Calculated properties

Task: estimate the CHGNet 0.3.0 (machine-learned potential) result for wurtzite gallium(III) phosphide in P63mc, No. 186 (-1% biaxial strain parallel to (10-10)).
Answer: min. optical phonon freq. at Γ (imag. as negative) 60.74 1/cm

Q: What does EAM (force field) give for Al3Au in Pm-3m, No. 221?
A: The min. optical phonon freq. at Γ (imag. as negative) is 117.6 1/cm.

Q: What does r²SCAN+rVV10 give for Sb2STe2 in R3m, No. 160 (pressurized to 6 GPa)?
A: The min. optical phonon freq. at Γ (imag. as negative) is 57.98 1/cm.

Q: What does PET-MAD-S 1.6 (machine-learned potential) give for CsHg4As3 in P4/mmm (remark: doubtful: it relaxed to a cell whose proportions differ from the given one's by over 8%)?
A: The min. optical phonon freq. at Γ (imag. as negative) is -33.53 1/cm.

Q: What does PET-OMat-S (machine-learned potential) give for LaMnCo in Imma, No. 74?
A: The min. optical phonon freq. at Γ (imag. as negative) is 81.26 1/cm.

Q: What does MACE-MPA-0 (machine-learned potential) give for TaMoN2 in P-6m2, No. 187?
A: The min. optical phonon freq. at Γ (imag. as negative) is 141.8 1/cm.

Q: What does MACE-MPA-0 (machine-learned potential) give for VAl2 in P6/mmm, No. 191?
A: The min. optical phonon freq. at Γ (imag. as negative) is -41.33 1/cm.

Q: What does DFT-PBEsol give for cubic diamond (carbon) (-2% biaxial strain parallel to (001))?
A: The min. optical phonon freq. at Γ (imag. as negative) is 1342 1/cm.

Task: estimate the CHGNet 0.3.0 (machine-learned potential) result for InGaTe2 in R-3m, No. 166.
Answer: min. optical phonon freq. at Γ (imag. as negative) -48.49 1/cm

Q: What does MACE-MPA-0+D3(BJ) (machine-learned potential) give for Ga2AlP3 in P3m1, No. 156 (under biaxial strain of +2.4% in the (0001) plane, other dimensions fixed)?
A: The min. optical phonon freq. at Γ (imag. as negative) is 50.43 1/cm.

Task: estimate the PBE+D3 result for greenockite (cadmium(II) sulfide).
Answer: min. optical phonon freq. at Γ (imag. as negative) 37.95 1/cm

Task: estimate the DFT-PBE result for WC-type vanadium mononitride.
Answer: min. optical phonon freq. at Γ (imag. as negative) 544.5 1/cm